First-principles data

crystal & system & functional & remark & result \\
\hline
amorphous Si2N2O with 1.7 NH2, 3.4 OH and 3.4 NH per nm² & Cl atom (bonded to Zr; one of 4 alike) of intact adsorbed ZrCl4, coverage 0.85 per nm² & r2SCAN ΔSCF on r2SCAN+rVV10 geometries & its lab check passed, but had no case like this; one small patch, and a learned potential made the glass; the surface is metastable, as it has a lower form & Cl 2p3/2 binding energy (referenced to the vacuum level of the adsorbate-free surface, calibrated to one measured line) 203.63 eV \\
amorphous In-Ga-Zn-O (In:Ga:Zn = 2:3:1) & O atom (of a hydroxyl; neighbours Ga at 1.93 Å (which has 4 O), Ga at 2.17 Å (5 O); H at 0.971 Å; 0.97 Å from the defect) at interstitial H (charge +1; as a hydroxyl; nearest metals Ga at 2.4 Å, Ga at 2.7 Å, Ga at 2.7 Å, Ga at 3.4 Å and In at 3.5 Å), 1 eV broadening, energy scale calibrated to ZnO's measured peak & r2SCAN with a full core hole & such values missed their lab check; a learned potential made the glass & onset energy of the oxygen K-edge NEXAFS spectrum at the 0.25 Mb level 534.17 eV; center of mass of the O K-edge XAS spectrum between 528 and 548 eV 539.22 eV; energy position of peak 1 of 2 in the O K-edge X-ray absorption near-edge structure 536.4 eV; O K-edge absorption peak energy (2nd of 2 peaks) 539.6 eV \\